DFT results

Calculations on the Zr$_{\mathrm{Hf}}$–Ti$_{\mathrm{Hf}}$ complex in ferroelectric orthorhombic HfO$_2$ (charge -2, spin 1, about C1 symmetry, nucleus: O with 3 Hf at 2.11 to 2.17 Å and 1 Ti at 2.19 Å, 2.19 Å from the atom with the most spin) with DFT-HSE06 (remark: the electron may be partly the host's own) yield a ¹⁷O A$_{iso}$ of 2.19 MHz, an A$_{dip}$(¹⁷O) (A∥ = A$_{iso}$ + 2A_dip) of 0.49 MHz, a C$_Q$(¹⁷O) of -1.41 MHz, a quadrupole asymmetry parameter of 0.53, a spin density integrated over the atom's Voronoi cell of 0.031 electrons and a l = 0 projected spin population in the atom's PAW sphere of -0.001 electrons.
Calculations on the Sc$_{\mathrm{Al}}$ defect in α-Al$_2$O$_3$ (charge +1, spin 1/2, about C1 symmetry, nucleus: O with 4 Al at 1.89 to 2.07 Å, 2.39 Å from the atom with the most spin) with r²SCAN on HSE06 geometries (remark: in a test radical the isotropic part was over 25% off the all-electron value) yield a ¹⁷O A$_{iso}$ of -40.8 MHz and an A$_{dip}$(¹⁷O) (A∥ = A$_{iso}$ + 2A_dip) of -43.6 MHz.
With r²SCAN on HSE06 geometries, we obtain for Y on Zr's site next to Y on Zr's site in monoclinic ZrO2 (space group P21/c) (charge -1, spin 1/2, about C1 symmetry, nucleus: O with 2 Zr at 2.00 to 2.10 Å and 1 Y at 2.18 Å, 2.86 Å from the atom with the most spin) (remark: this charge is never the stable one; in a test radical the isotropic part was over 25% off the all-electron value) a ¹⁷O A$_{iso}$ of -5.71 MHz and an A$_{dip}$(¹⁷O) (A∥ = A$_{iso}$ + 2A_dip) of -5.48 MHz.